First-principles data

MACE-MPA-0 (machine-learned potential) gives Li2NbO3 [Immm] a V/N of 9.5 Å^3/atom.

hybrid DFT (HSE06) predicts that GeSi2 [P-3m1] has a calculated direct band gap of 1.170 eV.

DFT (r2SCAN) gives Sc2FeCo3 [R-3m] (+1.6% biaxial strain in the (0001) plane, other dimensions held) a magnetic moment of 0.86 μB per atom.

DFT (PBEsol) gives GdAgO2 [P63/mmc] a lattice constant a of 3.564 Å, a c of 12.24 Å, a ρ of 7.327 g/cm^3 and a mean NN distance of 2.095 Å.

r2SCAN+D3(BJ) gives Ga5Al3Te3Se5 [P3m1] a harmonic mean of the directional hole effective masses of 0.300 m_0.

WC gives ZnInAsSe [R3m] (+1.5% biaxial strain in the (0001) plane) an energy relative to the unstrained structure of 3.724 meV per atom and an average in-plane stress (σxx + σyy)/2 (tensile > 0) of 1.675 GPa.

hybrid DFT (HSE06) predicts that Ca2Ti2As2OCl2 [I4/mmm] (+1.5% biaxial strain in the (001) plane) has a calculated electronic band gap of 0.00 eV.

DFT (r2SCAN) predicts that Cd3HgTe4 [Fmm2] (+0.75% uniaxial strain along [110]) has a harmonic mean of the directional hole effective masses of 0.151 m_0.

MACE-MPA-0+D3(BJ) (machine-learned potential) gives La2Te2S [R-3m] (-1.5% biaxial strain in the (0001) plane) a V/N of 34.0 Å^3/atom.

DFT (PBEsol) gives LiSr2CuO4 [P4/mmm] (remark: without LO-TO splitting) a highest Γ-point phonon frequency of 591 cm^-1.

DFT (PBEsol) predicts that HfNiCuAl [P-3m1] has a heat of formation of -0.51 eV/atom.

DFT (r2SCAN) predicts that Al3B3N3SbP2 [P31m] (+1.5% biaxial strain in the (0001) plane) has a V/N of 12.7 Å^3/atom.

hybrid DFT (HSE06) predicts that C6H12N2Te4Sn [C2/c] (remark: doubtful: it includes the strain energy of another functional's geometry) has a heat of formation of 0.02 eV/atom.

DFT (r2SCAN) predicts that PbZrO3 [P21/m] (+2.4% uniaxial strain along [010], other dimensions held) (remark: doubtful) has a harmonic mean of the directional hole effective masses of 1.067 m_0.

DFT (PBEsol) gives β′-TiCu4 (+1.5% biaxial strain in the (001) plane) an electronic density of states near the Fermi level (within about 0.2 eV) of 0.509 states/eV per atom, an energy relative to the unstrained structure of 1.490 meV per atom and an average in-plane stress (σxx + σyy)/2 (tensile > 0) of 1.436 GPa.

r2SCAN+rVV10 predicts that TiMoSe2Te2 [P3m1] (+0.8% biaxial strain in the (0001) plane) has an ε⊥ (normal to the (0001) plane) of -0.421 %.

DFT (PBEsol) gives Nb2Ru5 [R-3m] an elastic stiffness constant C33 of 478.6 GPa, an elastic stiffness constant C44 of 26.51 GPa, a ν_VRH of 0.392, a longitudinal sound speed in the polycrystalline material of 5.645 km/s, a transverse acoustic velocity vT in polycrystalline form of 2.381 km/s and a θD^el of 328.3 K.

DFT (r2SCAN) gives PdCoNiAuIn6 [Pm] (-3% biaxial strain in the (001) plane) a V/N of 18.8 Å^3/atom.

AM05 gives HfSn3S7Se [R3m] a calculated direct band gap of 0.744 eV.

PET-OMAD-S (machine-learned potential) gives Cs3Nb2S11 [C2/c] an arithmetic mean of the Voigt and Reuss shear moduli of 4.71 GPa, a VRH Young's modulus of 12.16 GPa, a ν_VRH of 0.292, a longitudinal sound speed in the polycrystalline material of 2.214 km/s, a transverse acoustic velocity vT in polycrystalline form of 1.201 km/s and a θD^el of 128.7 K.

WC predicts that GaGe [F-43m] has a calculated electronic band gap of 0.00 eV.

TPSS gives YScN2 [C2/m] (remark: doubtful: it includes the strain energy of another functional's geometry) an E − E(C2 ordering) of -0.272 meV per atom.

r2SCAN+D3(BJ) predicts that PSF3 [Pmn21] has a harmonic mean of the directional hole effective masses of 1.929 m_0.

DFT (r2SCAN) predicts that Ag2ZnSiS4 [Pc] (+0.5% uniaxial strain along [001]) has a harmonic mean of the directional hole effective masses of 0.914 m_0, an energy relative to the unstrained structure of 0.080 meV per atom and a σ (uniaxial, tension positive) of 0.271 GPa.